Computed values

| Formula | Symmetry | Case | Method | Remark | Result |
|---|---|---|---|---|---|
| BaCaZnP₂(100) | Cmc2₁, #36 | 6.3 Å film | r2SCAN+rVV10 | - | E_surf 1.08 J m-2 |
| ordered SrAuP₀.₅As₀.₅ | P-6m2, #187 | neutral Au-on-As antisite (Au_As), 24-atom cell, from the pure elements | SCAN+rVV10 | - | formation energy E_f 1.25 eV |
| RhAg₂F₈(100) | C2/m, #12 | 14.5 Å film | GGA-PBEsol | - | density of states within about 0.2 eV of the Fermi energy 0.746 states/eV per atom; spin polarization near the Fermi level -57.29 %; maximum spin magnetic moment on a single atom 0.854 Bohr magnetons |
| Y₃NiAl₃Ge₂ | P31m, #157 | Ga-on-Ge substitution (Ga_Ge), 1 in 6 | r²SCAN | - | unit-cell edge length a 6.931 Å; lattice constant c 4.173 Å; average bond length at the dopant site (9 nearest neighbors) 2.886 Å; relative change in volume per atom 0.112 % |
| YScN₂ | C2/m, #12 | - | r²SCAN | - | unit-cell edge length a 5.772 Å; cell parameter along the b axis 10.02 Å; lattice constant c 5.754 Å; ρ_calc 5.130 g cm⁻³; average nearest-neighbor distance ⟨dNN⟩ 2.302 Å; lattice angle β of the conventional cell 109.1 degrees |
| Ti₃WAl₂C₂(11-20) | P3m1, #156 | 7.5 Å film | MS-B86bl | - | density of states within about 0.2 eV of the Fermi energy 0.548 states/eV per atom |
| BaMg₃(110) | Fm-3m, #225 | 5.5 Å film | vdW-DF-cx | doubtful | density of states within about 0.2 eV of the Fermi energy 1.007 states/eV per atom |
| MgBe₂P₂(11-20) | P-3m1, #164 | 12.7 Å film | SCAN | doubtful: it includes the strain energy of another functional's geometry | E_surf 0.96 J m-2 |
| K₂CdN₁₂ | C2/m, #12 | neutral vacancy on the N sublattice (V_N) (site 5 of 6), 45-atom cell | WC | - | net spin magnetic moment per cell 1 Bohr magnetons; maximum spin magnetic moment on a single atom 0.336 Bohr magnetons |
| YNiZn₄ | P-6m2, #187 | Ga-on-Zn substitution (Ga_Zn) (8-fold site), 4.17% Ga | r2SCAN+rVV10 | - | density of states within about 0.4 eV of the Fermi energy 0.490 states/eV per atom |
| NbW₃S₆Se₂ | P-6m2, #187 | neutral vacancy on the W sublattice (V_W) (site 2 of 2), 36-atom cell, from the pure elements | vdW-DF3-opt1 | doubtful: it includes the strain energy of another functional's geometry | formation energy E_f 5.67 eV |
| gadolinium scandate (GdScO₃) | P2₁/m, #11 | - | r²SCAN | - | me* 0.74 mₑ |
| 2H-niobium disulfide | - | Ni-on-Nb substitution (Ni_Nb), 1 in 8 | r2SCAN+D3(BJ) | doubtful: the cells may differ in a second way, such as a distortion that only some of them made, so their differences needn't come from the stated change | density of states within about 0.4 eV of the Fermi energy 0.510 states/eV per atom |
| Y₆Ni₂Li₃CuAl₆ | P-6, #174 | - | GGA-PBEsol | - | heat of formation -0.36 eV per atom |
| potassium chromium disulfide (KCrS₂) | P-3m1, #164 | - | PBEsol+DMFT | - | theoretical Eg 1.67 eV |
| Bi₂SSe₂ | R3m, #160 | nanosheet, 3 layers | HSE06+D3 | - | me* 0.13 mₑ |
| Pd₂NiSb₆(10-10) | P-31m, #162 | 22.9 Å film | WC | - | E_vac − EF 4.52 eV |
| Sr₃LaTa₂Fe₂O₁₂ | P1, #1 | - | r²SCAN | - | maximum spin magnetic moment on a single atom 3.843 Bohr magnetons |
| ordered In₀.₇₅Ga₀.₂₅Sb | C2, #5 | neutral vacancy on the In sublattice (V_In) (site 2 of 2), 24-atom cell | vdW-DF-C09 | - | density of states within about 0.4 eV of the Fermi energy 0.450 states/eV per atom |
| K₂YScTe₄ | P2/m, #10 | I-on-Te substitution (I_Te) (next to 3 K, 1 Sc and 2 Y), 1 in 16 | HSE | doubtful: it includes the strain energy of another functional's geometry | substitutional energy 0.71 eV |
| ordered Sn₀.₂Ge₀.₆Si₀.₂ | Cm, #8 | neutral Ge-on-Si antisite (Ge_Si) (site 2 of 2), 30-atom cell | HISS | - | density of states within about 0.4 eV of the Fermi energy 0.015 states/eV per atom |
| NbInS2 | P-6m2 | (11-20) surface, 9.8 Å film | optB86b-vdW | - | E_vac − EF 4.39 eV |
| ordered SrSi₀.₅Ge₀.₅F | Cm, #8 | - | HSEsol | - | theoretical Eg 1.16 eV |
| pyrochlore gadolinium iridate | - | neutral O self-interstitial (Oᵢ), 44-atom cell | HSE | doubtful: the cells may be in different spin or electronic states, so their differences needn't come from the stated change | density of states within about 0.4 eV of the Fermi energy 0.047 states/eV per atom; spin polarization near the Fermi level -60.00 %; net spin magnetic moment per cell 60 Bohr magnetons |
| B2 ruthenium aluminide | - | Pb-on-Ru substitution (Pb_Ru), 1 in 16 | r²SCAN | - | density of states within about 0.4 eV of the Fermi energy 0.587 states/eV per atom |
| CoWP2 | P63/mmc | (11-20) surface, 6.5 Å film | optB86b-vdW | doubtful: it includes the strain energy of another functional's geometry | E_surf 2.56 J m-2 |
| RbTl₂F₇(100) | Cmmm, #65 | 13.8 Å film | GGA-PBEsol | - | E_surf 0.27 J m-2 |
| LiNbO3-type ZnSnO3 | R3c | Cd substituting for Sn, 1 in 8 | mBEEF | - | net spin magnetic moment per cell 2 Bohr magnetons; maximum spin magnetic moment on a single atom 0.229 Bohr magnetons |
| La₂ScPt₃Si₄ | P-4m2, #115 | neutral Sc-on-Pt antisite (Sc_Pt) (5-fold site), 30-atom cell | r²SCAN | - | average outward relaxation of the first-neighbor shell around the defect 0.242 Å; largest displacement magnitude among host-lattice atoms 0.335 Å |
| Y₃AgZn₂ | P4/mmm, #123 | - | OFR2 | - | theoretical Eg 0.00 eV |
| YAu₃ | Pmmn, #59 | Ga-on-Au substitution (Ga_Au) (site 1 of 2), 1 in 24 | vdW-DF2 | doubtful: it includes the strain energy of another functional's geometry | substitutional energy 0.54 eV |
| PtZn₄Co₄ | Cm, #8 | - | LDA | - | density of states within about 0.4 eV of the Fermi energy 1.058 states/eV per atom; spin polarization near the Fermi level -62.85 %; maximum spin magnetic moment on a single atom 1.330 Bohr magnetons |